Computed values

The reaction Si-Si + HBr → Si-Br + H-Si of one molecule with one Si-Si bond in hydrogenated amorphous silicon carbide (SiC:H) with 42% H (modelled as Si40C44H60) (at one 2.31 Å bond picked as typical, with the attacked Si bonded to 1 H, 2 C and 1 Si, and the leaving Si to 2 C and 2 Si at angles of 103°, 113° and 114° to the bond) was studied in r2SCAN+rVV10 (remark: the glass is a bond-switching model), where its theoretical Γ-point band gap of the cell before the molecule is introduced equals 2.84 eV, its theoretical band gap Eg of the simulation cell (Γ point, pre-reactive complex) equals 2.79 eV and its theoretical zone-center band gap of the reacted supercell equals 2.83 eV.
Within PBE0-D3(BJ) on r2SCAN+rVV10 geometries, the reaction La-O + CH3OH → La-OCH3 + H-O of one molecule with one La-O bond in amorphous La2Si2O7 network (at one 2.16 Å bond picked for a low transition state and for a low product, with the attacked La bonded to 6 O, and the leaving O to 3 La at angles of 127° and 138° to the bond) (remark: a learned potential made the glass) is found to have a theoretical Γ-point band gap of the cell before the molecule is introduced of 6.68 eV.
The reaction Si-CH3 + HBr → Si-Br + CH4 of one molecule with one Si-CH3 bond in amorphous carbon-doped silicon oxide (SiCOH) with a methyl/Si molar ratio of one third (represented by Si30C10O55H30) (at one 1.83 Å bond picked for a low transition state, with the attacked Si bonded to 3 O and 1 C, and the leaving C to 3 H and 1 Si at angles of 110°, 110° and 112° to the bond) was studied in PBE0-D3(BJ) on r2SCAN+rVV10 geometries (remark: the glass is a bond-switching model), where its theoretical Γ-point band gap of the cell before the molecule is introduced equals 7.95 eV, its theoretical band gap Eg of the simulation cell (Γ point, pre-reactive complex) equals 7.64 eV, its theoretical Γ-point band gap of the cell at the transition state equals 5.79 eV and its theoretical zone-center band gap of the reacted supercell equals 7.79 eV.
The reaction B-O + HBr → B-Br + H-O of one molecule with one B-O bond in Si28B6P4O75 model of BPSG with three B and two P for every 14 Si (at one 1.35 Å bond picked for a low product, with the attacked B bonded to 3 O, and the leaving O to 1 B and 1 Si at an angle of 134° to the bond) was studied in PBE0-D3(BJ) on r2SCAN+rVV10 geometries (remark: the glass is a bond-switching model; the attacked bond doesn't fully break), where its theoretical Γ-point band gap of the cell at the transition state equals 6.17 eV and its theoretical zone-center band gap of the reacted supercell equals 6.84 eV.